DFT results

We ran LAK on a (11-20) slab of Pb$_{2}$SSe (space group No. 166) (film thickness 6.4 Å) and found that its work function is 4.32 eV.

We ran RPBE on a two-dimensional (2D) nanosheet of titanium(IV) sulfide (TiS$_{2}$) (space group No. 164) (layer count 3) and found that its work function is 5.71 eV.